Simulation summary

1. monoclinic zirconium oxide (No. 14), Sc–Hf defect pair (ScZr–HfZr), charge -1, atom: Sc with 7 O at 2.07 to 2.33 Å, part of the defect: r²SCAN ΔSCF (remark: such values missed their lab check, which had only other elements) Sc 2p core-level binding energy shift relative to substitutional Sc on the Zr site in charge state -1 0.01 eV, initial-state component of the Sc 2p XPS chemical shift, referenced to scandium substituting for zirconium in the -1 charge state 0.01 eV, final-state contribution to the Sc 2p core-level shift relative to Sc on the Zr site in charge state -1 0.00 eV